Task: estimate the TASK result for nitrogen on the oxygen site near the interface of a-HfO2 on a-InGaZn4O7 (interface 2, depth 2.9 Å into a-InGaZn4O7, CN(Ga) = 1, CN(Zn) = 3) (remark: one site in one model; shallow levels aren't counted; includes a wider rearrangement of the stack; a more oxidized form may be more stable; its depth differs with its charge).
Answer: stable charge with the Fermi level at the VBM of amorphous InGaZn4O7 5 e and stable charge with the Fermi level at the CBM of amorphous InGaZn4O7 -1 e